DFT results

- the Σ7 (21-30)[0001] symmetric tilt grain boundary in hcp Os: r2SCAN + Landauer transport (remark: this method missed its lab check; may not be converged) specific resistance 1.50 fΩ m², mean electron reflection probability 63.7 %, Landauer conductance per area 0.4237 ×10¹⁵ S/m²
- Al-terminated θ-CuAl2(110)/N/Al2-terminated θ-CuAl2(110) junction with 3.3 N atoms/nm², listed from the bottom up, close-packed rows parallel: r2SCAN + Landauer transport (remark: this method missed its lab check on sharp joins of pure metals; an idealized interface) specific resistance 0.863 fΩ m², mean electron reflection probability 43.6 %, Landauer conductance per area 0.5050 ×10¹⁵ S/m²
- Σ27 (115)[1-10] symmetric tilt grain boundary in fcc Ir: PBEsol + SOC + Landauer transport (remark: the same calculation in r2SCAN missed its lab check) specific resistance 0.636 fΩ m², mean electron reflection probability 55.3 %, Landauer conductance per area 0.8695 ×10¹⁵ S/m²
- the asymmetric 21.8° grain boundary (1 -5 3)/(1 -17 5) (Σ21) in fluorite NiSi2: PBEsol + Landauer transport (remark: the same calculation in r2SCAN missed its lab check on pure metals' clean boundaries) specific resistance 2.66 fΩ m², mean electron reflection probability (incident from the (1 -5 3) grain) 61.1 %, mean electron reflection probability (incident from the (1 -17 5) grain) 59.8 %, Landauer conductance per area 0.2272 ×10¹⁵ S/m²
- hcp Ru(0001) / Ca-terminated CrB-type CaSi(010) junction, listed from the bottom up, matched at 6:2 surface cells, strained by up to 2%, close-packed rows parallel: r2SCAN + Landauer transport (remark: this method missed its lab check on sharp joins of pure metals; an idealized interface; may not be converged; sensitive to the cell, as the crystal has few channels; a lower structure may exist) specific resistance 11.5 fΩ m², mean electron reflection probability (incident from the lower Ru) 96.3 %, mean electron reflection probability (incident from the upper CaSi) 51.3 %, Landauer conductance per area 0.06440 ×10¹⁵ S/m²
- the Σ33 (554)[1-10] symmetric tilt grain boundary in bcc Nb: r2SCAN + Landauer transport (remark: this method missed its lab check; may not be converged) specific resistance 0.533 fΩ m², mean electron reflection probability 50.0 %, Landauer conductance per area 0.9376 ×10¹⁵ S/m²
- Al-rich antiphase boundary on (1 1 1) with displacement vector 1/2[1 0 0] in fluorite PtAl2: PBEsol + SOC + Landauer transport (remark: the same calculation in r2SCAN missed its lab check on pure metals' clean boundaries) specific resistance 0.706 fΩ m², mean electron reflection probability 38.6 %, Landauer conductance per area 0.5471 ×10¹⁵ S/m²
- 3.5 Cl atoms per nm² between two hcp Ru(0001) crystals, listed from the bottom up, close-packed rows parallel: PBEsol + Landauer transport (remark: the same calculation in r2SCAN missed its lab check on sharp joins of pure metals; an idealized interface; a lower structure may exist) specific resistance 0.400 fΩ m², mean electron reflection probability 40.3 %, Landauer conductance per area 1.009 ×10¹⁵ S/m²
- asymmetric [110] tilt grain boundary in fcc Cu with misorientation angle 90.0° and boundary planes (-1 1 0)/(0 0 -1): r2SCAN + Landauer transport (remark: this method missed its lab check) specific resistance 0.168 fΩ m², mean electron reflection probability (incident from the (-1 1 0) grain) 18.0 %, mean electron reflection probability (incident from the (0 0 -1) grain) 14.0 %, Landauer conductance per area 0.9558 ×10¹⁵ S/m²
- the Σ27 (552)[1-10] symmetric tilt grain boundary in fcc Al: r2SCAN + Landauer transport (remark: this method missed its lab check) specific resistance 0.442 fΩ m², mean electron reflection probability 37.9 %, Landauer conductance per area 0.8562 ×10¹⁵ S/m²
- the (433) twin boundary in C11b MoSi2: LAK + Landauer transport (remark: the same calculation in r2SCAN missed its lab check on pure metals' clean boundaries; sensitive to the cell, as the crystal has few channels) specific resistance 17.2 fΩ m², mean electron reflection probability 65.1 %, Landauer conductance per area 0.03792 ×10¹⁵ S/m²
- the bcc W(110) / 3.5 F atoms per nm² / bcc W(110) junction, listed from the bottom up, close-packed rows parallel: PBEsol + SOC + Landauer transport (remark: the same calculation in r2SCAN missed its lab check on sharp joins of pure metals; an idealized interface) specific resistance 0.802 fΩ m², mean electron reflection probability 37.4 %, Landauer conductance per area 0.4669 ×10¹⁵ S/m²
- Si substituting for Co at the asymmetric 61.9° grain boundary (1 -5 5)/(-7 -1 1) (Σ17) in fluorite CoSi2, lowest arrangement found, 1.98 antisite atoms per nm²: PBEsol + Landauer transport (remark: the same calculation in r2SCAN missed its lab check on pure metals' clean boundaries; a lower structure may exist; may not be converged) specific resistance 1.58 fΩ m², mean electron reflection probability (incident from the (1 -5 5) grain) 56.2 %, mean electron reflection probability (incident from the (-7 -1 1) grain) 55.9 %, Landauer conductance per area 0.3534 ×10¹⁵ S/m²
- the hcp Ru(0001) / CsCl-type NiAl(110) junction, listed from the bottom up, matched at 11:6 surface cells, strained by up to 1.7%, close-packed rows parallel: LAK + Landauer transport (remark: the same calculation in r2SCAN missed its lab check on sharp joins of pure metals; an idealized interface) specific resistance 1.30 fΩ m², mean electron reflection probability (incident from the lower Ru) 71.7 %, mean electron reflection probability (incident from the upper NiAl) 53.3 %, Landauer conductance per area 0.4805 ×10¹⁵ S/m²
- asymmetric Σ27 35.4° (1 -4 1)/(-11 -4 5) GB in CsCl-type RuAl with Al on Ru sites, lowest arrangement found, 3.53 antisite atoms per nm²: PBEsol + Landauer transport (remark: the same calculation in r2SCAN missed its lab check on pure metals' clean boundaries) specific resistance 1.68 fΩ m², mean electron reflection probability (incident from the (1 -4 1) grain) 68.8 %, mean electron reflection probability (incident from the (-11 -4 5) grain) 69.7 %, Landauer conductance per area 0.4115 ×10¹⁵ S/m²
- Mo/Ta3SiN2/Mo via interface, bcc (110) on both sides, with ≈10 Å of melt-quenched Ta3SiN2, the lowest in energy of 3 small samples, listed from the bottom up, close-packed rows parallel: r2SCAN + Landauer transport (remark: this method missed its lab check on sharp joins of pure metals; a learned potential made the glass) specific resistance 3.78 fΩ m², mean electron reflection probability 81.4 %, Landauer conductance per area 0.2154 ×10¹⁵ S/m²
- the Σ17 (410)[001] symmetric tilt grain boundary in fcc Au: LAK + Landauer transport (remark: the same calculation in r2SCAN missed its lab check) specific resistance 0.180 fΩ m², mean electron reflection probability 13.7 %, Landauer conductance per area 0.7619 ×10¹⁵ S/m²
- bcc Mo(110) / Zr-terminated CrB-type ZrSi(010) junction, listed from the bottom up, matched at 12:6 surface cells, strained by up to 1.7%, close-packed rows parallel: LAK + Landauer transport (remark: the same calculation in r2SCAN missed its lab check on sharp joins of pure metals; an idealized interface) specific resistance 4.15 fΩ m², mean electron reflection probability (incident from the lower Mo) 85.7 %, mean electron reflection probability (incident from the upper ZrSi) 45.3 %, Landauer conductance per area 0.1577 ×10¹⁵ S/m²
- C11b-WSi2(110)/O (2.8 nm⁻²)/C11b-WSi2(110) stack, listed from the bottom up, close-packed rows parallel: r2SCAN + Landauer transport (remark: this method missed its lab check on sharp joins of pure metals; an idealized interface; sensitive to the cell, as the crystal has few channels; a lower structure may exist) specific resistance 12.9 fΩ m², mean electron reflection probability 63.0 %, Landauer conductance per area 0.04870 ×10¹⁵ S/m²
- the fcc Ir(111) / Al-terminated θ-CuAl2(110) junction, listed from the bottom up, matched at 3:1 surface cells, strained by up to 2%, close-packed rows parallel: LAK + Landauer transport (remark: the same calculation in r2SCAN missed its lab check on sharp joins of pure metals; an idealized interface; may not be converged) specific resistance 1.72 fΩ m², mean electron reflection probability (incident from the lower Ir) 78.5 %, mean electron reflection probability (incident from the upper CuAl2) 56.1 %, Landauer conductance per area 0.3904 ×10¹⁵ S/m²
- the C2/m CuAl(010) / 7.4 F atoms per nm² / C2/m CuAl(010) junction, listed from the bottom up, close-packed rows parallel: LAK + Landauer transport (remark: the same calculation in r2SCAN missed its lab check on sharp joins of pure metals; an idealized interface; a lower structure may exist) specific resistance 1.19 fΩ m², mean electron reflection probability 42.7 %, Landauer conductance per area 0.3598 ×10¹⁵ S/m²
- the bcc W(110) / 7 atomic planes of bcc Mo(110) / bcc W(110) junction, listed from the bottom up, strained by up to 0.4%, close-packed rows parallel: r2SCAN + Landauer transport (remark: this method missed its lab check on sharp joins of pure metals; an idealized interface; may not be converged) specific resistance 0.150 fΩ m², mean electron reflection probability 10.8 %, Landauer conductance per area 0.7197 ×10¹⁵ S/m²
- the Σ37 (610)[001] symmetric tilt grain boundary in CsCl-type NiAl: LAK + Landauer transport (remark: the same calculation in r2SCAN missed its lab check on pure metals' clean boundaries) specific resistance 0.499 fΩ m², mean electron reflection probability 32.9 %, Landauer conductance per area 0.6589 ×10¹⁵ S/m²
- metal-to-metal interface of bcc Mo(001) with an interfacial O dose of 28.5 × 10¹⁴ at/cm², listed from the bottom up, close-packed rows parallel: LDA + Landauer transport (remark: the same calculation in r2SCAN missed its lab check on sharp joins of pure metals; an idealized interface; its magnetic state is unsure; a lower structure may exist) specific resistance 6.88 fΩ m², mean electron reflection probability 89.8 %, Landauer conductance per area 0.1305 ×10¹⁵ S/m²